First-principles data

| compound | case | functional | remark | result |
|---|---|---|---|---|
| a Ga vacancy near the interface of SiO2 on the polar faces of GaN | 6.0 Å into the GaN from interface 1, the Ga face, (0001), of GaN against SiO2, at a site bonded to 4 N | TASK | one site in one model; the defect moves or rebonds away from this site; not converged with the cell's size; an unsure charge correction; the same calculation in HSE06 missed its lab check | transition level above valence band of GaN (+3/0) 0.23 eV |
| near-interfacial oxygen vacancy in the Al₂SiO₅/GaN(0001) system | 1.1 Å into amorphous Al₂SiO₅ from interface 2 (N face, (0001̄), of GaN against Al₂SiO₅), site bonded to 2 Al + 1 Si | DFT-r2SCAN | one site in one model; a lower structure may be missing; the same calculation in HSE06 missed its lab check | transition level above valence band of GaN (+2/0) 1.85 eV |